DFT results

| compound | space group | functional | formation enthalpy [eV atom⁻¹] |
|---|---|---|---|
| L12 ScIn3 | - | DFT (r2SCAN) | -0.40 |
| Zr2TcFe | Fm-3m | DFT (r2SCAN) | -0.20 |
| Ba8Pd11 | R-3m, No. 166 | DFT (r2SCAN) | -0.49 |
| Zr5Ga2C3 | R-3m, No. 166 | DFT (r2SCAN) | -0.88 |
| Cd10P2O4S9F4 | P1, No. 1 | r2SCAN+rVV10 | -1.40 |
| ScGe | P63/mmc, No. 194 | DFT (r2SCAN) | -0.82 |
| PmAlO3 | R-3c, No. 167 | DFT (r2SCAN) | -3.59 |
| Ti2TaCN2 | I4/mmm, No. 139 | DFT (r2SCAN) | -1.48 |
| GaThTe3 | R-3, No. 148 | r2SCAN+rVV10 | -0.90 |
| Ta11TcGe24 | C222, No. 21 | DFT (PBEsol) | -0.30 |
| Ag4Co3ReTe16 | P-1, No. 2 | r2SCAN+rVV10 | -0.08 |
| TiAs2O7 | P21/c, No. 14 | DFT (r2SCAN) | -1.89 |